First-principles data

We ran BSE on r²SCAN on CsNO₃ (cesium nitrate) [Pmmn, No. 59] and found that its nitrogen K-edge XANES linear dichroic signal is 21.18 Mb and its BSE depth of the lowest-energy N K-edge XAS peak below the CBM is 6.7 eV.